| compound | symmetry | functional | electronic density of states near the Fermi level (within about 0.4 eV) [states/eV per atom] | maximum atom-resolved spin moment [μB] |
|---|---|---|---|---|
| NpNi2Sn2 | I4/mmm | r2SCAN meta-GGA | 0.861 | 4.003 |